Simulation summary

HISS predicts that oxygen vacancy near the interface of germanium (001) with SiO₂ (0.5 Å into the amorphous SiO2 from interface 1, total charge 0, reaction: Si-Ge + H2O → Si-OH + H-Ge) (remark: one path at one site in one model; may include a change elsewhere in the stack; more than one step, with one saddle converged; not checked against measurements) has an energy of the transition state relative to the neutral site alone and H2O in the gas of 0.79 eV. RPBE predicts that V_O near the interface of amorphous SiO₂ deposited on monolayer MoS₂ (4.5 Å into the amorphous SiO2 from interface 1, total charge 0, reaction: Si-Si + H2O → Si-OH + H-Si) (remark: one path at one site in one model; may include a change elsewhere in the stack; not checked against measurements) has an energy of the transition state relative to the neutral site alone and H2O in the gas of 2.22 eV.